Calculated properties

Calculations on a pair made of an O interstitial and a substitutional Sn impurity at the Hf site (O_i–Sn_Hf) in baddeleyite-type hafnium oxide (charge -1, spin 1/2, about C1 symmetry, nucleus: Hf with 7 O at 2.04 to 2.25 Å, 3.19 Å from the atom with the most spin) with r2SCAN on HSE06 geometries (remark: this charge is never the stable one; the isotropic part lacks core polarization) yield an isotropic hyperfine coupling constant of ¹⁷⁷Hf of -11.0 MHz and a ¹⁷⁷Hf anisotropic hyperfine parameter b (A∥ = a + 2b) of -0.38 MHz.